1. HfTi4C2N3 (R3m), +1% biaxial strain in the (0001) plane, other dimensions held: r2SCAN mean nearest-neighbor separation 2.168 Å, minimum first-shell coordination distance d_min of Ti 2.140 Å, longest Ti bond length in the first coordination shell 2.207 Å
2. antiferrodistortive SrTiO3, -3% biaxial strain in the (001) plane, other dimensions held: PBE mean nearest-neighbor separation 2.065 Å, minimum first-shell coordination distance d_min of Sr 2.568 Å, longest Sr bond length in the first coordination shell 2.940 Å
3. rutile MnO2, +4.5% shear strain between [100] and [001]: PBEsol mean nearest-neighbor separation 1.854 Å, minimum first-shell coordination distance d_min of Mn 1.854 Å, longest Mn bond length in the first coordination shell 1.881 Å
4. Ge13Si (R3m), +3% biaxial strain in the (10-10) plane, other dimensions held: r2SCAN mean nearest-neighbor separation 2.473 Å, minimum first-shell coordination distance d_min of Si 2.456 Å, longest Si bond length in the first coordination shell 2.487 Å
5. Pd2Au3In2Ge3 (P2/m), on the lattice of Pd2Au3In2Sn3: PBEsol mean nearest-neighbor separation 2.667 Å, average Ge-site bond length (first coordination sphere) 2.970 Å
6. CuAuSn (I4/mmm), -4.5% biaxial strain in the (110) plane, other dimensions held: PBE mean nearest-neighbor separation 2.629 Å, minimum first-shell coordination distance d_min of Cu 2.613 Å, longest Cu bond length in the first coordination shell 2.948 Å
7. LaLuO3 (Pnma), +3% uniaxial strain along [001], other dimensions held: PBEsol mean nearest-neighbor separation 2.254 Å, minimum first-shell coordination distance d_min of Lu 2.219 Å, longest Lu bond length in the first coordination shell 2.234 Å
8. B2 KBr: PBEsol (remark: doubtful) mean nearest-neighbor separation 3.404 Å, mean distance d_avg of the 8 nearest atoms from the K site 3.404 Å